* 21R-carborundum, uniaxial strain ε = +3% along [0001]: PET-MAD-S 1.6+D3(BJ) (machine-learned potential) ΔE vs. the undeformed cell 13.72 meV atom⁻¹, longitudinal stress in uniaxial tension (+) or compression (−) 14.25 GPa